DFT results

Zr5O2N5 (C2/m) by DFT (r2SCAN) → E_f -2.27 eV atom⁻¹
RbGd2Ag3Te5 (Cmcm) by r2SCAN+rVV10 → E_f -1.03 eV atom⁻¹
SnGaLa (P3m1, trigonal) by DFT (r2SCAN) → E_f -0.81 eV atom⁻¹
NpCuNaSe3 (Cmcm, orthorhombic) by DFT (r2SCAN) → E_f -1.31 eV atom⁻¹
Rh2V3Ta3 (Pmm2, orthorhombic) by DFT (r2SCAN) → E_f -0.30 eV atom⁻¹
Zn3Rh2Ba (Cmcm, orthorhombic) by DFT (r2SCAN) → E_f -0.43 eV atom⁻¹
K2B2Se3O10 (Pnma) by DFT (r2SCAN) → E_f -1.63 eV atom⁻¹
SnBa2As2 (P21/c, monoclinic) by r2SCAN+rVV10 → E_f -1.10 eV atom⁻¹
InBaRbP2 (C2/m, monoclinic) by r2SCAN+rVV10 → E_f -0.76 eV atom⁻¹
Pd2Si (R-3m) by DFT (r2SCAN) → E_f -0.60 eV atom⁻¹ [measured: Pd2Si (P-62m): formation enthalpy = -240 kJ/mol, or -0.828 eV/atom (298 K)]
Al3Ru4Cr (P4/mmm, tetragonal) by DFT (r2SCAN) → E_f -0.54 eV atom⁻¹
Pt2RuTa (I4/mmm, tetragonal) by DFT (r2SCAN) → E_f -0.57 eV atom⁻¹
B19 VPt (Pmma) by DFT (r2SCAN) → E_f -0.68 eV atom⁻¹
Sn2Rh4SrBa (P-6m2, hexagonal) by DFT (r2SCAN) → E_f -0.49 eV atom⁻¹
SnHfFe2 (Fm-3m, cubic) by DFT (r2SCAN) → E_f -0.09 eV atom⁻¹
ZrI2Br (Ama2, orthorhombic) by r2SCAN+rVV10 → E_f -1.26 eV atom⁻¹
GaPt5Ni6 (Immm, orthorhombic) by DFT (r2SCAN) → E_f -0.19 eV atom⁻¹
Y4CTe2Se (P2/m) by DFT (r2SCAN) → E_f -1.47 eV atom⁻¹
Pa2BaK2O7 (I4/mmm, tetragonal) by DFT (r2SCAN) → E_f -3.29 eV atom⁻¹
TiFr2As2 (Ibam, orthorhombic) by r2SCAN+rVV10 → E_f -0.78 eV atom⁻¹
RbAg2BrCl2 (P21/m) by r2SCAN+rVV10 → E_f -1.09 eV atom⁻¹
Co3Y2Si (R-3m, rhombohedral) by DFT (r2SCAN) → E_f -0.30 eV atom⁻¹
SmIr2P2 (P4/nmm) by DFT (r2SCAN) → E_f -1.13 eV atom⁻¹
Eu2Au3Al4Si2 (Cmmm) by DFT (r2SCAN) → E_f -0.67 eV atom⁻¹
PdTi6Ge (Pm-3, cubic) by DFT (r2SCAN) → E_f -0.40 eV atom⁻¹
NpCa2O5 (C2/c, monoclinic) by DFT (r2SCAN) → E_f -3.29 eV atom⁻¹
BiSn3Rh4Sr2 (P-4m2, tetragonal) by DFT (r2SCAN) → E_f -0.61 eV atom⁻¹
Sn3Ru2La3 (C2/m, monoclinic) by DFT (r2SCAN) → E_f -0.68 eV atom⁻¹
Lu(ClO4)3·3H2O (P-1, triclinic) by r2SCAN+rVV10 → E_f -0.81 eV atom⁻¹
In5TlCl6 (C2/m, monoclinic) by r2SCAN+rVV10 → E_f -0.97 eV atom⁻¹
IrPbLi2Br8 (P2/m, monoclinic) by r2SCAN+rVV10 → E_f -0.93 eV atom⁻¹
YLaGeCl2 (P3m1, trigonal) by r2SCAN+rVV10 → E_f -1.97 eV atom⁻¹